Calculated properties

OH-terminated amorphous SiO<sub>2</sub> (4.1 OH nm⁻²), reaction [C4H10O2Si]H* + MoO2Cl2 → [C4H10O2Si]MoO2Cl* + HCl at a full inhibitor layer of butyltrihydroxysilane (bound by Si(nBu)(OH)3 + H* → SiC4H11O2* + H2O; 2.8 per nm²), lateral cell area: 1.45 nm² by optB88-vdW//r²SCAN+rVV10 (remark: not checked against measurements; one patch of a glass that a learned potential made; the slab has a lower form) => transition-state energy (relative to the separated reactants) -0.34 eV, activation barrier (from the adsorbed state) 0.71 eV, reaction energy (from the separated reactants to the adsorbed products) -0.52 eV, reaction energy (from the separated reactants to the separated products) -0.22 eV